{"compound": "SbSeBr", "space_group": "P3m1", "system": "P3m1-type order, 25% pairs of dissimilar atoms", "method": "HSE06+D3(BJ)", "near-Fermi-level density of states (DOS, window half-width ≈ 0.4 eV) [states/eV per atom]": 0.304}
{"compound": "Sn3Si4C5", "space_group": "P3m1", "method": "DFT-HSE06", "near-Fermi-level density of states (DOS, window half-width ≈ 0.4 eV) [states/eV per atom]": 0.132}
{"compound": "Ca3Mn2FeO9", "space_group": "P3m1", "method": "DFT-PBEsol", "near-Fermi-level density of states (DOS, window half-width ≈ 0.4 eV) [states/eV per atom]": 0.282, "electron spin polarization in an energy window around E_F [%]": 12.69, "largest on-site spin moment [μ_B]": 2.822}
{"compound": "HfCuPb", "space_group": "Pnma", "system": "under biaxial strain of +2% in the (100) plane", "method": "DFT (LDA)", "near-Fermi-level density of states (DOS, window half-width ≈ 0.4 eV) [states/eV per atom]": 0.542}
{"compound": "MoMnAs", "space_group": "P42/mmc", "method": "DFT-r2SCAN", "near-Fermi-level density of states (DOS, window half-width ≈ 0.4 eV) [states/eV per atom]": 0.418, "E − E(F-43m ordering) [meV atom⁻¹]": 204.5}
{"compound": "Mg4La2AuAg", "space_group": "Amm2", "system": "Amm2 order with 44% unlike pairs", "method": "DFT-HSE06", "near-Fermi-level density of states (DOS, window half-width ≈ 0.4 eV) [states/eV per atom]": 0.486}
{"compound": "Ta2Ni5Pd5", "space_group": "Pmmm", "system": "under uniaxial strain of -3% in the [010] direction, other dimensions fixed", "method": "optB88-vdW", "near-Fermi-level density of states (DOS, window half-width ≈ 0.4 eV) [states/eV per atom]": 0.742}
{"compound": "TiNb2AlC2", "space_group": "P63/mmc", "system": "keeping the HfNb2AlC2 lattice", "method": "SOGGA", "near-Fermi-level density of states (DOS, window half-width ≈ 0.4 eV) [states/eV per atom]": 0.334}
{"compound": "Ti4RuFe3", "space_group": "I4/mmm", "system": "I4/mmm-type order, 42% pairs of dissimilar atoms", "method": "DFT-PBEsol", "near-Fermi-level density of states (DOS, window half-width ≈ 0.4 eV) [states/eV per atom]": 0.469, "E − E(P4/mmm ordering) [meV atom⁻¹]": 2.073}
{"compound": "TaSn3Se8", "space_group": "P-3m1", "system": "keeping the TaSn3S8 lattice", "method": "OFR2", "near-Fermi-level density of states (DOS, window half-width ≈ 0.4 eV) [states/eV per atom]": 0.187}
{"compound": "Y3ZnGa2", "space_group": "P4/mmm", "method": "DFT (LDA)", "near-Fermi-level density of states (DOS, window half-width ≈ 0.4 eV) [states/eV per atom]": 0.608}
{"compound": "ordered MgTe0.25Se0.25S2.5", "space_group": "P-1", "system": "pressure: 1 GPa", "method": "DFT-r2SCAN", "near-Fermi-level density of states (DOS, window half-width ≈ 0.4 eV) [states/eV per atom]": 0.212}
{"compound": "Sc3RhCo2", "space_group": "I4/mmm", "system": "I4/mmm order with 67% unlike pairs", "method": "DFT-PBEsol", "near-Fermi-level density of states (DOS, window half-width ≈ 0.4 eV) [states/eV per atom]": 0.481, "electron spin polarization in an energy window around E_F [%]": 5.29, "largest on-site spin moment [μ_B]": 0.339, "E − E(P4/mmm ordering) [meV atom⁻¹]": 6.114}
{"compound": "Ru2Ag2Co", "space_group": "R3m", "system": "spins parallel", "method": "DFT-r2SCAN", "near-Fermi-level density of states (DOS, window half-width ≈ 0.4 eV) [states/eV per atom]": 0.772, "electron spin polarization in an energy window around E_F [%]": -15.26, "largest on-site spin moment [μ_B]": 2.002}
{"compound": "ZrScTi2V2Ru2", "space_group": "P-4m2", "method": "DFT-HSE06", "near-Fermi-level density of states (DOS, window half-width ≈ 0.4 eV) [states/eV per atom]": 0.315, "largest on-site spin moment [μ_B]": 2.596}
{"compound": "Au2InO4", "space_group": "I41/a", "method": "DFT-PBEsol", "near-Fermi-level density of states (DOS, window half-width ≈ 0.4 eV) [states/eV per atom]": 0.463}